* amorphous Al$_{2}$O$_{3}$ film surface carrying 7.2 fluorine atoms per nm², reaction Al* + 3 F* + SiCl4(g) → Al vacancy + AlF2Cl(g) + SiFCl3(g) at a top Al atom (originally bonded to 2 O and 2 F), A = 1.11 nm² per surface cell: r2SCAN+rVV10 (remark: this method missed its lab check on which materials etch; one patch of a glass that a learned potential made; the surface is metastable, as it has a lower form) total reaction energy per atom removed 2.99 eV
* HfF$_{4}$(100), reaction Hf* + 4 F* + 4 HI(g) → Hf vacancy + HfI4(g) + 4 HF(g) at a top Hf atom (originally bonded to 6 F), A = 1.52 nm² per surface cell: HSE06-D3(BJ)//r2SCAN+rVV10 (remark: r2SCAN+rVV10 missed its lab check on which materials etch) total reaction energy per atom removed 4.05 eV
* bulk solid AlF$_{3}$ [R-3c], etch reaction AlF3(s) + 2 C2H6(g) → AlF(C2H5)2(g) + 2 HF(g): RPBE//r2SCAN+rVV10 (remark: only r2SCAN+rVV10 has a lab check's verdict) total reaction energy per atom removed 5.61 eV
* amorphous HfO$_{2}$ film surface carrying 6.7 fluorine atoms per nm², reaction Hf* + 4 F* + Hhfac(g) → Hf vacancy + HfF3(hfac)(g) + HF(g) at a top Hf atom (originally bonded to 5 F and 1 O), A = 1.19 nm² per surface cell: RPBE//r2SCAN+rVV10 (remark: r2SCAN+rVV10 missed its lab check on which materials etch; one patch of a glass that a learned potential made; the surface is metastable, as it has a lower form) total reaction energy per atom removed 1.72 eV
* bulk solid HfF$_{4}$ [C2/c], etch reaction HfF4(s) + HCOOH(g) → HfF3(HCOO)(g) + HF(g): HSE06-D3(BJ)//r2SCAN+rVV10 (remark: only r2SCAN+rVV10 has a lab check's verdict) total reaction energy per atom removed 2.58 eV
* LaF3(0001), reaction La* + 3 F* + Hdmae(g) → La vacancy + LaF2(dmae)(g) + HF(g) (dmae = 2-dimethylaminoethoxide) at a top La atom (originally bonded to 9 F), 1.33 nm² cell: RPBE//r2SCAN+rVV10 (remark: r2SCAN+rVV10 missed its lab check on which materials etch) total reaction energy per atom removed 3.42 eV
* β-ZrF$_{4}$ (-111) surface, reaction Zr* + 4 F* + 2 CH4(g) → Zr vacancy + ZrF2(CH3)2(g) + 2 HF(g) at a top Zr atom (originally bonded to 6 F), A = 1.80 nm² per surface cell: HSE06-D3(BJ)//r2SCAN+rVV10 (remark: r2SCAN+rVV10 missed its lab check on which materials etch) total reaction energy per atom removed 7.04 eV
* F-terminated bixbyite In$_{2}$O$_{3}$(111) (3.4 F nm⁻²), reaction In* + 3 F* + 2 Al(CH3)3(g) → In vacancy + InF(CH3)2(g) + 2 AlF(CH3)2(g) at a top In atom (originally bonded to 3 O and 3 F), A = 1.78 nm² per surface cell: HSE06-D3(BJ)//r2SCAN+rVV10 (remark: r2SCAN+rVV10 missed its lab check on which materials etch) total reaction energy per atom removed 3.18 eV
* ZnF$_{2}$(110), reaction Zn* + 2 F* + 2 CH4(g) → Zn vacancy + Zn(CH3)2(g) + 2 HF(g) at a top Zn atom (originally bonded to 5 F), A = 1.65 nm² per surface cell: rev-vdW-DF2//r2SCAN+rVV10 (remark: r2SCAN+rVV10 missed its lab check on which materials etch) total reaction energy per atom removed 4.78 eV